r2SCAN+rVV10 gives the etch step F(g) → F (on its neighbour Si), with none of the surface's bonds parted (the first reaction of F• near the Si-Si dimer bond of (*Si)2(*SiI)SiI) on dimer-reconstructed Si(100)-(2×1) surface with each dimer atom capped by one I (1.18 nm² supercell) (remark: this method missed its lab check on barriers; a barrierless path may exist; a higher saddle may lie on the way; another bond may react more easily; includes the strain of a crowded layer; its electronic state is in doubt; semilocal DFT tends to lower or remove radicals' barriers; the etchant has already bound at the start; the path was followed in a higher electronic state; the saddle covers only a later part of the step; the saddle may be that of another motion) an ETS − E_separated reactants of -2.53 eV. rev-vdW-DF2 on r2SCAN+rVV10 geometries gives the reaction Si-Si + HBr → Si-Br + H-Si of one molecule with one Si-Si bond in a-Si:H with 10 at.% H (H12Si108 model) (one bond picked for low ETS, r = 2.33 Å, attacked Si coordination: 4 Si, leaving Si coordination: 4 Si at 89°/111°/134° to the bond) (remark: barely checked against measurements; a learned potential made the glass; other bonds change too; some cells of the glass have a lower form; probably about 0.2 eV too low, to judge by coupled cluster on molecules; the attacked bond doesn't fully break) a transition state energy ETS (referenced to the free gas and pristine glass) of -0.25 eV. HSE06-D3(BJ)//r2SCAN+rVV10 with a ωB97M-V cluster correction gives the etch step (*O)SiF3 + HCl(g) + NH3(g) → *OH + NH3(g) + SiClF3(g) (HCl breaking the last Si-O back bond, with NH3 as the proton's relay; once the site has reacted with 1 HF) on (0001) face of alpha-quartz SiO2 bearing 9.7 geminal silanols per square nanometer (cell area 1.44 nm²) (remark: r2SCAN+rVV10 missed its lab check on barriers; a barrierless path may exist; a higher saddle may lie on the way; the saddle covers only a later part of the step) an energy of the transition state with respect to the infinitely separated reactants of 0.33 eV.